Calculated properties

At the HSE06 level, a Ru substitutional on In in a-In2O3 (mean of the individual site values) (remark: this method failed its lab check; a learned potential made the glass) shows a Hubbard correlation energy U_eff of the center with charge +2 of 1.08 eV and a Hubbard correlation energy U_eff of the center with charge +1 of 1.03 eV.